ordinary Si-Si bond with an additional hydrogen atom close to the interface between SiO2 and Si0.75Ge0.25(001) coherently strained to Si, 1.5 Å from interface 1 on the Si0.75Ge0.25 side / r2SCAN (remark: one site in one model; one charge is only metastable; the passivant doesn't stay bonded at the defect; the defect moves or rebonds away from this site; the same calculation in HSE06 missed its lab check) / transition level above valence band of Si0.75Ge0.25 (+1/0) -0.21 eV
a Si vacancy near the interface of pseudomorphic Si0.75Ge0.25 on Si(001), 3.4 Å into the Si0.75Ge0.25 from interface 1 / r2SCAN (remark: one site in one model; one charge is only metastable; the same calculation in HSE06 missed its lab check) / transition level above valence band of Si0.75Ge0.25 (+2/+1) -0.26 eV